Calculated properties

[PET-OMAD-S (machine-learned potential)] MoSSe (Pnma): volume = 16.9 Å³ per atom
[DFT (r2SCAN)] Zr3SnO8 (Immm): volume = 12.7 Å³ per atom